DFT results

Formula, Case, Method, Remark, "Intrinsic coercive field from max. dE/dP along the path, forward switching [MV/cm]", "Ec,int from the path's maximum slope, backward direction [MV/cm]"
wurtzite-structure Al0.67Sc0.33N with 8.33% of its cation sites occupied by Y, "(0001) film, +1% biaxial strain, Al28Sc16Y4N48 SQS cell, homogeneous polarization switching via the h-BN-like structure", LDA, the same calculation in r2SCAN+rVV10 missed its lab check; real films switch at far lower fields, 14.1, 14.0